[r²SCAN] monoclinic TaMo2Si6 (space group C2/m), (100) facet, slab thickness = 5.9 Å: average DOS within approximately ±0.2 eV of the Fermi level = 0.362 states/eV per atom
[MS-B86bl] Zr4N (space group Cmce), (110) surface, 8.4 Å film: E_vac − E_F = 2.88 eV
[LDA] orthorhombic VIr2Al8 (space group Immm): average DOS within approximately ±0.4 eV of the Fermi level = 0.237 states/eV per atom
[HSE] monoclinic HfZr2TiS2O6 (space group C2): theoretical density = 4.750 g/cm3, average nearest-neighbor distance ⟨d_NN⟩ = 2.012 Å, lattice parameter a = 6.322 Å, unit cell dimension b = 10.31 Å, cell parameter along the c axis = 6.287 Å, β angle of the conventional unit cell = 103.8 degrees
[GGA-PBEsol] orthorhombic ordered YTe0.25S0.75 (space group Cmmm): V/N = 22.3 Å³ per atom
[GGA-PBEsol] tetragonal Ir2Rh (space group I41/amd), (001) facet, slab thickness = 11.4 Å: E_vac − E_F = 5.43 eV
[r²SCAN] tetragonal GaAl4N2P3 (space group I-4m2), (100) facet, slab thickness = 5.4 Å: γ_surf = 1.12 J/m2
[r²SCAN] orthorhombic LaBi2Sb2 (space group Cmcm), (001) facet, slab thickness = 7.1 Å: average DOS within approximately ±0.2 eV of the Fermi level = 0.501 states/eV per atom